First-principles data

elementary step N(CH₃)₂* → CH₃NCH₂* + H* on the Si-terminated (011) surface of MnP-type RhSi (axes b < a < c) | RPBE//rev-vdW-DF2 | activation barrier from the adsorbed reactant 0.95 eV
monoclinic InGaZnO₄ (P2/m), vacancy–Al complex (v_Zn–Al_Zn), Ga and Zn ordered in rows, charge 0, spin 1/2, about C1 symmetry, nucleus: O with 2 Ga at 1.87 to 2.17 Å and 2 Zn at 2.04 Å, 2.49 Å from the atom with the most spin | DD-PBE0 on HSE06 geometries (remark: this charge is never the stable one) | isotropic ¹⁷O hyperfine coupling a -15.7 MHz | axial ¹⁷O hyperfine coupling b (A∥ = a + 2b) -17.2 MHz | quadrupole coupling eQVzz/h of ¹⁷O -3.23 MHz | net spin on the atom (in its Voronoi cell) 0.096 electrons
gaseous PtMe, name: methylplatinum | ωB97M-V//ωB97X-D3(BJ) (remark: spin-contaminated) | Pt 6s share of the orbital emptied by vertical ionization 45 % | Pt 5d share of the orbital emptied by vertical ionization 39 % | C 2p share of the orbital emptied by vertical ionization 14 % | root-mean-square radius of the orbital emptied by vertical ionization 1.5 Å
the reaction BF2* → BF* + F* on Mo(321) precovered with 23.4 B per nm², 1.11 nm² cell | harmonic transition-state theory on optB88-vdW//rev-vdW-DF2 (remark: the same calculation in rev-vdW-DF2 missed its lab check on clean surfaces' barriers; the layer has a lower arrangement that the search missed; the barrier may be too high, as the path starts above the reactants' lowest state; the surface itself rearranges; the layer rearranges into a lower form than its reference) | log10 of the forward rate constant in s⁻¹ (200 °C) 0.0 | log10 of the forward rate constant in s⁻¹ (300 °C) 2.1 | log10 of the forward rate constant in s⁻¹ (400 °C) 3.7
amorphous HfO2, reaction Hf-O + HF → Hf-F + H-O of one molecule with one Hf-O bond, at one 2.17 Å bond picked as typical, with the attacked Hf bonded to 7 O, and the leaving O to 4 Hf at angles of 101°, 106° and 130° to the bond | r2SCAN+rVV10 (remark: this method missed its lab check on reaction energies; a learned potential made the glass; other bonds change too; the search is unsure in glasses with a metal; the molecule splits at another bond first; the attacked bond doesn't fully break) | free energy of reaction (each gas at 1 bar, 25 °C) 0.50 eV | free energy of reaction (each gas at 1 bar, 400 °C) 1.09 eV | free energy of reaction (each gas at 1 bar, 900 °C) 1.86 eV
O vacancy near the interface of HfO₂/SiO₂ on Si(001), 0.3 Å into the Si from interface 1, the upper (001) face of Si against SiO2, total charge 0, reaction: Si-Si + HF → Si-F + H-Si | r2SCAN + harmonic transition-state theory (remark: one path at one site in one model; only H's modes are counted; no tunnelling; not checked against measurements) | kinetic isotope effect on the forward rate, hydrogen over deuterium (at 125 °C) 3.7 | kinetic isotope effect on the forward rate, hydrogen over deuterium (at 400 °C) 2.3 | kinetic isotope effect on the reverse rate, hydrogen over deuterium (at 125 °C) 2.0 | kinetic isotope effect on the reverse rate, hydrogen over deuterium (at 400 °C) 1.6
clean (111) facet of Cu, reaction C4H10O3P* + H2O → BuPO3H2 + OH* at a full inhibitor layer of butylphosphonic acid (bound by BuPO3H2 → PC4H10O3* + ½ H2; 5.4 per nm²), 1.48 nm² surface unit cell | optB88-vdW//r2SCAN+rVV10 (remark: r2SCAN+rVV10 missed its lab check on layers' densities and losses; other bonds change too) | transition-state energy (relative to the separated reactants) 0.71 eV | reaction energy (from the separated reactants to the adsorbed products) 0.27 eV | reaction energy (from the separated reactants to the separated products) 1.90 eV | desorption energy of the gaseous product 1.63 eV
clean Si(001)-2×1, strained by +1.5% in its plane, reaction Al (second layer) + Si (top layer) → Al (top layer) + Si (second layer) (direct exchange between the top two layers; the two bonded atoms swap places directly, with no adatom or vacancy to help), 2.44 nm² cell | transition-state theory on rev-vdW-DF2//r2SCAN+rVV10 (remark: not checked against measurements; a bare dimer is flat rather than buckled in some state; on this stretched face a flat dimer may be lower) | log10 of the rate constant of crossing the barrier in s⁻¹ (400 °C) 3.1 | log10 of the rate constant of crossing the barrier in s⁻¹ (600 °C) 5.6 | log10 of the rate constant of crossing the barrier in s⁻¹ (800 °C) 7.1 | log10 of the rate constant of crossing the barrier in s⁻¹ (1000 °C) 8.2
Si(100)-(2×1), with one H on each dimer atom, etch step (*Si)SiCl3 → *SiCl + SiCl2(g) (SiCl2 leaving; once the site has reacted with 2 HCl), 1.18 nm² cell | transition-state theory on ωB97M-V//r2SCAN+rVV10 with a CCSD(T) cluster correction (remark: r2SCAN+rVV10 missed its lab check on barriers; the products lie above the transition state) | log10 of the rate constant of crossing the barrier in s⁻¹ (25 °C) -16.5 | log10 of the rate constant of crossing the barrier in s⁻¹ (250 °C) -3.6 | log10 of the rate constant of crossing the barrier in s⁻¹ (600 °C) 3.3
adlayer of dmbd on Ru/Si-terminated CsCl-type RuSi(110), 0.97 nm² cell, dmbd: 2,3-dimethylbutadiene | RPBE//rev-vdW-DF2 (remark: not checked against measurements; a forced packing, past saturation) | mean adsorption energy per adsorbate (negative if bound) (4.1 per nm²) 1.66 eV
CH3NHCH adsorbed on Ni(111) | optB88-vdW//rev-vdW-DF2 (remark: the same calculation in rev-vdW-DF2 missed its lab check) | formation energy (against CH4(g), NH3(g) and H2(g)) 1.74 eV
NiSi (Pnma), MnP-type structure, axes b < a < c, in biaxial tension in (001), equal strains in the plane, free along its normal | r2SCAN meta-GGA | strain energy (at 10% biaxial strain) 155.5 meV/atom | strain energy (at 11.2% biaxial strain) 181.5 meV/atom | strain energy (at 11.7% biaxial strain) 193.6 meV/atom | strain energy (at 12% biaxial strain) 200.9 meV/atom | strain energy (at 12.5% biaxial strain) 212.1 meV/atom | strain energy (at 13% biaxial strain) 222.7 meV/atom
amorphous Ga2O3, O atom (of those within 4 Å) whose 1s level changes most at an O vacancy (charge 0) | r2SCAN with half a core hole (remark: such values missed their lab check; a learned potential made the glass; some sites include a lasting rearrangement of the glass) | shift of the onset of the O K-edge absorption (relative to the same atom without the defect, mean over 17 sites) -0.45 eV | shift of the onset of the O K-edge absorption (relative to the same atom without the defect, lowest of 17 sites) -1.16 eV | shift of the onset of the O K-edge absorption (relative to the same atom without the defect, highest of 17 sites) 0.41 eV | scatter (1σ) of the shift of the onset of the O K-edge absorption (over 17 sites) 0.42 eV | shift of the onset of the O K-edge absorption (relative to the same atom without the defect, mean over the 12 sites where it's bonded to 3 Ga) -0.38 eV | shift of the onset of the O K-edge absorption (relative to the same atom without the defect, mean over the 3 sites where it's bonded to 4 Ga) -0.42 eV
clean (0001) facet of Ru, reaction Hf(NMe2)4 → C8H23HfN4* + H* (by C-H scission; Hf(NMe2)4 = tetrakis(dimethylamido)hafnium) at a full inhibitor layer of bis(dimethylamino)dimethylsilane (bound by SiMe2(NMe2)2 → SiC6H17N2* + ½ H2; 1.9 per nm²), less one molecule per cell,, supercell area 1.57 nm², p_gas = 10 Pa | transition-state theory on r2SCAN+rVV10 (remark: not checked against measurements; an unconfirmed saddle; with estimated vibrations) | Arrhenius activation energy of the reaction from the adsorbed state (250 °C) 0.25 eV | log10 of the prefactor of the reaction from the adsorbed state in s⁻¹ (250 °C) 8.6 | log10 of the rate constant of the reaction from the adsorbed state in s⁻¹ (250 °C) 6.2 | log10 of the reverse rate constant in s⁻¹ (250 °C) 3.0 | log10 of the reaction probability per collision (250 °C) -2.5
aqueous cleavage of the Si-Ge bond of Si(OSiH3)(GeH3)2-GeH3 (a cluster model of SiGe under its native oxide) by HF, associative attack at 1 molar etchant, with 3 more water molecules included explicitly | PBE0-D3(BJ)/SMD//B3LYP-D4 (remark: this method missed its lab check) | Gibbs energy of the reactant complex relative to the separated reactants (25 °C) 25.5 kJ/mol | Gibbs energy of the first transition state relative to the separated reactants (Si-F forms and 2 H transfers, 25 °C) 70.3 kJ/mol | Gibbs energy of the intermediate relative to the separated reactants (adduct, 25 °C) 67.0 kJ/mol | Gibbs energy of the second transition state relative to the separated reactants (Si-Ge breaks and H transfer, 25 °C) 86.3 kJ/mol | Gibbs energy of the product complex relative to the separated reactants (25 °C) -31.8 kJ/mol
amorphous SiO2 of low density, one NH3 molecule, at one cell's lowest site, centred 2.39 Å from the nearest atom of the undisturbed glass, closest contact N to Si 1.98 Å | r2SCAN+rVV10 (remark: not checked against measurements; the glass is a bond-switching model) | solution energy (from the free gas, negative if bound) -0.82 eV | zero-point correction to the solution energy 0.17 eV